Simulation summary

r2SCAN gives La$_3$Ag$_4$Zn$_2$ (C2/m, monoclinic) a plasma frequency of 3.82 eV, a Fermi velocity v$_F$ (rms) of 4.35 ×10⁵ m/s, a figure of merit ρ$_{0λ}$ of 16.5 ×10⁻¹⁶ Ω m², a minimum plasma energy ħω_p of 3.15 eV, a maximum plasma frequency of 4.23 eV and a figure of merit ρλ along the optimal transport axis of 13.9 ×10⁻¹⁶ Ω m².

r2SCAN predicts that HfNi$_4$Al (F-43m, cubic) has a plasma frequency of 3.21 eV, a Fermi velocity v$_F$ (rms) of 3.01 ×10⁵ m/s and a figure of merit ρ$_{0λ}$ of 15.3 ×10⁻¹⁶ Ω m².

r2SCAN predicts that La2Pd3 (Cmce) has a plasma frequency of 2.64 eV, a Fermi velocity v$_F$ (rms) of 3.17 ×10⁵ m/s, a figure of merit ρ$_{0λ}$ of 23.5 ×10⁻¹⁶ Ω m², a minimum plasma energy ħω_p of 2.24 eV, a maximum plasma frequency of 2.94 eV and a figure of merit ρλ along the optimal transport axis of 19.2 ×10⁻¹⁶ Ω m².

r2SCAN+rVV10 gives Ba₂SrLaS₄ (P2/m, no. 10) a plasma frequency of 3.15 eV, a Fermi velocity v$_F$ (rms) of 6.52 ×10⁵ m/s, a figure of merit ρ$_{0λ}$ of 32.5 ×10⁻¹⁶ Ω m², a minimum plasma energy ħω_p of 2.94 eV, a maximum plasma frequency of 3.26 eV and a figure of merit ρλ along the optimal transport axis of 30.3 ×10⁻¹⁶ Ω m².

r2SCAN predicts that Sc$_8$P$_4$S$_3$ (C2/m, monoclinic) has a plasma frequency of 2.85 eV, a Fermi velocity v$_F$ (rms) of 3.64 ×10⁵ m/s, a figure of merit ρ$_{0λ}$ of 25.3 ×10⁻¹⁶ Ω m², a minimum plasma energy ħω_p of 2.67 eV, a maximum plasma frequency of 3.02 eV and a figure of merit ρλ along the optimal transport axis of 22.4 ×10⁻¹⁶ Ω m².

r2SCAN predicts that YScCu$_2$ (P4/mmm, tetragonal) has a plasma frequency of 5.14 eV, a Fermi velocity v$_F$ (rms) of 5.78 ×10⁵ m/s, a figure of merit ρ$_{0λ}$ of 11.1 ×10⁻¹⁶ Ω m², a minimum plasma energy ħω_p of 5.05 eV, a maximum plasma frequency of 5.32 eV and a figure of merit ρλ along the optimal transport axis of 10.1 ×10⁻¹⁶ Ω m².

r2SCAN gives Ag$_4$Ga (I4/m, tetragonal) a plasma frequency of 7.81 eV, a Fermi velocity v$_F$ (rms) of 12.1 ×10⁵ m/s, a figure of merit ρ$_{0λ}$ of 10.1 ×10⁻¹⁶ Ω m², a minimum plasma energy ħω_p of 7.70 eV, a maximum plasma frequency of 7.86 eV and a figure of merit ρλ along the optimal transport axis of 10.1 ×10⁻¹⁶ Ω m².

r2SCAN predicts that Cu5Au5Al2 (C2/m) has a plasma frequency of 6.94 eV, a Fermi velocity v$_F$ (rms) of 9.65 ×10⁵ m/s, a figure of merit ρ$_{0λ}$ of 10.1 ×10⁻¹⁶ Ω m², a minimum plasma energy ħω_p of 6.82 eV, a maximum plasma frequency of 7.10 eV and a figure of merit ρλ along the optimal transport axis of 9.80 ×10⁻¹⁶ Ω m².